At the optPBE-vdW level, neutral interstitial Ge (Geᵢ) in Ge₅Si₃C₆ (space group P1, No. 1) (relative to the pure elements, supercell of 28 atoms) (remark: doubtful: it includes the strain energy of another functional's geometry) shows a formation energy of 4.98 eV.

At the DFT-r2SCAN level, a neutral Te vacancy (V(Te)) in La₆Bi₃SbTe₂ (space group C2/m, No. 12) (relative to the pure elements, supercell of 36 atoms) shows a formation energy of 4.68 eV.

At the DFT-PBEsol level, a neutral Mg vacancy (next to 12 Mg) in Mg14SiSb (space group P-6m2) (32-atom cell, from the pure elements) shows a formation energy of 0.95 eV.

According to DFT-HSE06, a neutral C vacancy (Vac(C)) (next to 1 Mo, 4 Ti and 1 V) in Ti₆VMoC₄ (space group R3m, No. 160) (relative to the pure elements, supercell of 24 atoms) (remark: doubtful: it includes the strain energy of another functional's geometry) has a formation energy of 2.75 eV.